| Compound | Symmetry | Case | Method | Remark | Result |
|---|---|---|---|---|---|
| extra Co atom in organosilicate glass (SiCOH) with one methyl group to three Si | - | Fermi energy at midgap | DD-PBE0 on r2SCAN geometries | not checked against measurements; the glass is a bond-switching model; a higher charge may be more stable | equilibrium charge state 1 e |
| an extra Ga atom in amorphous Y2O3 | - | Fermi level at mid-gap | r²SCAN | not checked against measurements; a learned potential made the glass | equilibrium charge state 3 e |
| extra Sc atom in OSG (SiCOH) with a methyl group on every Si | - | Fermi energy at midgap | r²SCAN | not checked against measurements; the glass is a bond-switching model; a higher charge may be more stable | equilibrium charge state 1 e |
| an extra Sr atom in amorphous La2O3 | - | Fermi level at mid-gap | PBEsol on r2SCAN geometries | not checked against measurements; a learned potential made the glass; this method may prefer other sites | equilibrium charge state 2 e |
| Rh interstitial in a-Al2SiO5 | - | Fermi energy at midgap | r2SCAN+rVV10 on r2SCAN geometries | not checked against measurements; a learned potential made the glass | equilibrium charge state 1 e |
| an extra In atom in densified amorphous SiO2 | - | Fermi level at mid-gap | DD-PBE0 on r2SCAN geometries | not checked against measurements; the glass is a bond-switching model | equilibrium charge state 1 e |
| hexagonal silicon carbide | P6_3mc | He interstitial at the Si-core 30° basal Shockley partial dislocation, 4H polytype, Burgers vector 1/3⟨1-100⟩, line along ⟨11-20⟩, glide plane (0001), core structure: glide set, with its core atoms paired along the line, one defect per 12.3 Å of line | HSE06 on r2SCAN geometries | not checked against measurements | equilibrium charge state q at the dislocation core for E_F = E_VBM + E_g/2 0.00 e; stable q (bulk site, E_F − E_V = E_g/2) 0.00 e |
| Mg_i in a-SiCN:H ([H] = 21 at.%) | - | Fermi energy at midgap | DD-PBE0 on r2SCAN geometries | not checked against measurements; the glass is a bond-switching model; no lower charge was tried; the guest binds to a flaw of the glass in some cells | equilibrium charge state 0.00 e |
| interstitial Ti in OSG (SiCOH) (a quarter of bridging linkages CH2) | - | Fermi energy at midgap | r²SCAN | not checked against measurements; the glass is a bond-switching model | equilibrium charge state 1 e |
| an extra In atom in amorphous TiO2 | - | Fermi level at mid-gap | PBEsol on r2SCAN geometries | not checked against measurements; a learned potential made the glass | equilibrium charge state 3 e |
| Ag interstitial in a-Ga2O3 | - | Fermi energy at midgap | DD-PBE0 on r2SCAN geometries | not checked against measurements; a learned potential made the glass | equilibrium charge state 1 e |
| an extra Ge atom in silicon-rich hydrogenated amorphous silicon nitride (SiN:H) with 13% H | - | Fermi level at mid-gap | r²SCAN | not checked against measurements; the glass is a bond-switching model; no lower charge was tried | equilibrium charge state 0.00 e |
| an extra Sn atom in amorphous Si4O5N2 | - | Fermi level at mid-gap | DD-PBE0 on r2SCAN geometries | not checked against measurements; a learned potential made the glass; no lower charge was tried | equilibrium charge state 0.00 e |
| BAs | F-43m | P on B's site at the As core of the 30° Shockley partial, Burgers vector 1/6⟨112⟩, line along ⟨110⟩, glide plane (111), core structure: glide set, with its core atoms paired along the line, one defect per 13.5 Å of line | HSE06 on r2SCAN geometries | not checked against measurements | equilibrium charge state q at the dislocation core for E_F = E_VBM + E_g/2 0.00 e; stable q (bulk site, E_F − E_V = E_g/2) 2 e; ε(+1/0) − E_VBM,bulk at the core 0.57 eV; ε(0/-1) − E_VBM,bulk at the core 1.11 eV; ε(+2/+1) − E_VBM in the bulk 1.01 eV; ε(+1/0) − E_VBM in the bulk 1.43 eV |
| Ir interstitial in a-GeS2 | - | Fermi energy at midgap | DD-PBE0 on r2SCAN geometries | not checked against measurements; a learned potential made the glass; no lower charge was tried; the guest binds to a flaw of the glass in some cells | equilibrium charge state -1 e |
| cubic aluminum arsenide | F-43m | substitutional B on the Al site at the As-core undissociated 60° dislocation, Burgers vector 1/2⟨110⟩, line along ⟨110⟩, glide plane (111), core structure: glide set, with a 5/7 ring and a single period, one defect per 16.1 Å of line | HSE06 on r2SCAN geometries | not checked against measurements | equilibrium charge state q at the dislocation core for E_F = E_VBM + E_g/2 0.00 e; stable q (bulk site, E_F − E_V = E_g/2) 0.00 e; ε(+2/0) − E_VBM,bulk at the core 1.01 eV |
| Ir interstitial in a-Ga2O3 | - | Fermi energy at midgap | r²SCAN | not checked against measurements; a learned potential made the glass | equilibrium charge state 3 e |
| Be dissolved interstitially in amorphous silicon nitride SiN:H with 20% H | - | Fermi energy at midgap | r²SCAN | not checked against measurements; the glass is a bond-switching model; no lower charge was tried; the guest binds to a flaw of the glass in some cells | equilibrium charge state 0.00 e |
| an extra Ir atom in amorphous In2O3 | - | Fermi level at mid-gap | DD-PBE0 on r2SCAN geometries | not checked against measurements; a learned potential made the glass; no lower charge was tried; the cell was lower at charge 0, +1, +2 and +3, which isn't counted; charge or spin leaves the guest in some cells; an electronic state is unsure | equilibrium charge state -1 e |
| Sn interstitial in a-TiO2 | - | Fermi energy at midgap | r2SCAN+rVV10 on r2SCAN geometries | not checked against measurements; a learned potential made the glass | equilibrium charge state 4 e |
| cubic gallium phosphide | F-43m | lithium interstitial at the Ga-core 30-degree Shockley partial, Burgers vector 1/6⟨112⟩, line along ⟨110⟩, glide plane (111), core structure: glide set, with its core atoms paired along the line, one defect per 15.4 Å of line | HSE06 on r2SCAN geometries | not checked against measurements | equilibrium charge state q at the dislocation core for E_F = E_VBM + E_g/2 1 e; stable q (bulk site, E_F − E_V = E_g/2) 1 e |
| extra Mn atom in porous organosilicate glass (SiCOH) with two methyl groups to three Si | - | Fermi energy at midgap | r2SCAN+rVV10 on r2SCAN geometries | not checked against measurements; the glass is a bond-switching model; a higher charge may be more stable; no lower charge was tried | equilibrium charge state 1 e |
| Ag interstitial in a-Si2N2O | - | Fermi energy at midgap | r2SCAN+rVV10 on r2SCAN geometries | not checked against measurements; a learned potential made the glass; the guest binds to a flaw of the glass in some cells | equilibrium charge state 1 e |
| extra Ni atom in OSG (SiCOH) with a methyl group on every Si | - | Fermi energy at midgap | r2SCAN+rVV10 on r2SCAN geometries | not checked against measurements; the glass is a bond-switching model; a higher charge may be more stable | equilibrium charge state 1 e |
| Ag interstitial in a-GeSe2 | - | Fermi energy at midgap | r²SCAN | not checked against measurements; a learned potential made the glass; no lower charge was tried; the guest binds to a flaw of the glass in some cells | equilibrium charge state -1 e |
| an extra Ti atom in amorphous La2O3 | - | Fermi level at mid-gap | r²SCAN | not checked against measurements; a learned potential made the glass | equilibrium charge state 4 e |
| an extra Ga atom in silicon-rich hydrogenated amorphous silicon nitride (SiN:H) with 13% H | - | Fermi level at mid-gap | HSE06 on r2SCAN geometries | not checked against measurements; the glass is a bond-switching model | equilibrium charge state 1 e |
| hexagonal gallium nitride | P6_3mc | Co_Ga at an a-type edge threading dislocation, Burgers vector 1/3⟨11-20⟩, line along [0001], glide plane (1-100), core structure: 8 ring, one defect per 10.4 Å of line | HSE06 on r2SCAN geometries | not checked against measurements | equilibrium charge state q at the dislocation core for E_F = E_VBM + E_g/2 -1 e; stable q (bulk site, E_F − E_V = E_g/2) -1 e; ε(0/-1) − E_VBM,bulk at the core 1.52 eV; ε(+1/0) − E_VBM in the bulk 0.08 eV; ε(0/-1) − E_VBM in the bulk 1.48 eV |
| cubic germanium | Fd-3m | Ag substituting for Ge at the 90° Shockley partial, Burgers vector 1/6⟨112⟩, line along ⟨110⟩, glide plane (111), core structure: glide set, with the single-period reconstruction, one defect per 16.1 Å of line | HSE06 on r2SCAN geometries | not checked against measurements; an electronic state is unsure | equilibrium charge state q at the dislocation core for E_F = E_VBM + E_g/2 -1 e; stable q (bulk site, E_F − E_V = E_g/2) -1 e; ε(0/-1) − E_VBM,bulk at the core 0.25 eV; ε(+1/0) − E_VBM in the bulk 0.10 eV; ε(0/-1) − E_VBM in the bulk 0.21 eV; ε(-1/-2) − E_VBM in the bulk 0.53 eV |
| an extra Mo atom in amorphous SiO2 of ordinary density, built by bond switching | - | Fermi level at mid-gap | PBEsol on r2SCAN geometries | not checked against measurements; the glass is a bond-switching model | equilibrium charge state 1 e |
| C | Fd-3m | interstitial H at the Frank partial of interstitial type, Burgers vector 1/3⟨111⟩, line along ⟨110⟩, fault plane (111), core structure: 5/7 ring, with every atom fourfold, one defect per 10.1 Å of line | HSE06 on r2SCAN geometries | not checked against measurements | equilibrium charge state q at the dislocation core for E_F = E_VBM + E_g/2 0.00 e; stable q (bulk site, E_F − E_V = E_g/2) 0.00 e; ε(+1/0) − E_VBM,bulk at the core 0.63 eV; ε(0/-1) − E_VBM,bulk at the core 3.06 eV; ε(+1/0) − E_VBM in the bulk 1.55 eV; ε(0/-1) − E_VBM in the bulk 3.97 eV |
| Ru interstitial in a-Zn2SiO4 | - | Fermi energy at midgap | HSE06 on r2SCAN geometries | not checked against measurements; a learned potential made the glass | equilibrium charge state 2 e |